When MoNiAl2 [Fm-3m, #225] (biaxially strained by +1% in the (001) plane) is calculated with HSE03 (remark: doubtful), the energy relative to the unstrained cell is 2.019 meV/atom.